Simulation summary

With r2SCAN ΔSCF, we obtain for a Rh-for-Hf substitution in ordered Hf0.5Zr0.5O2 (Pc) (polar orthorhombic phase, Hf and Zr in alternate (001) planes, charge -3, atom: Rh with 4 O at 2.00 to 2.08 Å and 2 Zr at 2.74 to 2.85 Å, part of the defect) (remark: such values missed their lab check, which had only other elements) a Rh 3d XPS chemical shift vs. Rh on the Hf site (q = -1) of -2.46 eV, a Rh 3d BE shift due to initial-state effects, relative to the Rh-on-Hf defect at q = -1 of -2.25 eV and a final-state contribution to the Rh 3d core-level shift relative to Rh on the Hf site in charge state -1 of -0.21 eV.